Simulation summary

Ba₂SrAl₂As₄ in #12
functional: r2SCAN meta-GGA
bulk modulus B: 40 GPa

ZrTiAs₂O in #12
functional: r²SCAN+D3(BJ)
ΔHf: -1.63 eV/atom

Mg2CuSn in P4/mmm
functional: vdW-DF3-opt2
remark: doubtful
density of states N(E) averaged over approximately EF ± 0.2 eV: 0.343 states/eV per atom
average vF: 10.01 10⁵ m/s

WRuNi₂ in #119
functional: HSE06 hybrid DFT
lowest zone-centre optic mode frequency (negative when imaginary): 129.2 cm-1